Simulation summary

monoclinic Ti3S4F (C2/m) by r2SCAN+rVV10 -> volume 16.7 Å³ per atom
monoclinic PtNiDyO4 (P2) by r2SCAN+U -> volume 12.6 Å³ per atom